First-principles data

1. Sc2Te3 (space group Fddd, #70): self-consistent phonons (a learned potential corrected by r2SCAN+rVV10, on DFT's structure as the potential relaxed it when warm) degree of anharmonicity at 600 K (SCPH, machine-learned potential corrected to r2SCAN+rVV10) 0.30